- Mg2ZrCu (space group No. 139): PET-OMat-S (machine-learned potential) lowest optical phonon at the zone centre (negative if imaginary) 68.74 cm⁻¹
- KIrS2 (space group No. 156): DFT-r2SCAN hole mass (harmonic mean over directions) 1.013 m_e
- MgY3S (space group No. 221): SCAN+rVV10 density of states within about 0.2 eV of the Fermi level 0.679 states/eV per atom
- Au3Zn (space group No. 123): HISS density of states within about 0.2 eV of the Fermi level 0.231 states/eV per atom, mean Fermi velocity 12.64 10⁵ m/s
- KIrSe2 (space group No. 160): DFT-PBEsol (remark: doubtful) static dielectric constant 12.4
- Ni3N (space group No. 187): v2-sregTM computed band gap 0.00 eV [expt.: Ni3N (P6322): band gap = 0 eV (metallic, no gap)]
- HfZrSnS6 (space group No. 146): r2SCAN+D3(BJ) volume 22.9 Å³/atom
- CsKAuP (space group No. 11): DFT-r2SCAN (remark: doubtful) static dielectric constant 12.6
- BaSrBiAsO6 (space group No. 146): PET-MAD-S 1.6 (machine-learned potential) volume 14.1 Å³/atom
- TaZrC (space group P31m): vdW-DF-cx computed band gap 0.00 eV
- HfRuIrIn (space group No. 216): DFT-r2SCAN density of states within about 0.2 eV of the Fermi level 0.110 states/eV per atom
- InAlB2Sb2P2 (space group Pmm2): DFT-r2SCAN formation energy 0.11 eV/atom
- CaLaPdAg (space group No. 216): DFT (LDA) computed band gap 0.00 eV
- Sr2TaNbF14 (space group No. 6), (001) plane strained biaxially by -1.5%: DFT-PBEsol (remark: without LO-TO splitting) highest zone-center phonon 652 cm-1
- ordered PbSe0.25Te0.75 (space group No. 123), (110) plane strained biaxially by -1.5%: r2SCAN+rVV10 volume 32.0 Å³/atom
- MgZn3Se2Te2 (space group No. 156): PBEsol+U+D3(BJ)+SOC (remark: without LO-TO splitting) highest zone-center phonon 318 cm-1